Computed values

TASK gives interstitial oxygen near the interface between amorphous HfO2 and the underlying amorphous Al2O3 (d = 1.8 Å from interface 1 into a-HfO2, first shell: 2 Al / 1 O (charge +2), 4 Al (charge -2)) (remark: one site in one model; a metastable level in HSE06; the glass itself may hold the carrier; the defect moves or rebonds away from this site; its depth differs with its charge; the same calculation in HSE06 missed its lab check) a (+1/0) charge transition level above the a-HfO2 VBM of 0.03 eV.
r2SCAN predicts that near-interfacial V_O defect with one H atom added, a-HfO2 on a-SiO2 (2.0 Å into the a-HfO2 from interface 1) (remark: one site in one model; the glass itself may hold the carrier; includes a wider rearrangement of the stack; the same calculation in HSE06 missed its lab check) has a (+1/-1) charge transition level above the a-HfO2 VBM of 3.95 eV and a (-1/-3) charge transition level above the a-HfO2 VBM of 4.14 eV.